Computed values

LDA gives Fe3RuSi4 (space group Im-3m) (remark: doubtful: the average over energy may be far from the value at the Fermi level itself, and can even change the other way) a DOS near EF (about ±0.4 eV) of 0.364 states/eV per atom.
HSE06 predicts that Ta2NbWO6 (space group R3) has a DOS near EF (about ±0.4 eV) of 0.433 states/eV per atom.
optB88-vdW gives Hf4TaW3Si4 (space group I-42m) a DOS near EF (about ±0.4 eV) of 0.469 states/eV per atom.
r2SCAN gives AgCuY2C (space group P4/mmm) a DOS near EF (about ±0.4 eV) of 0.634 states/eV per atom.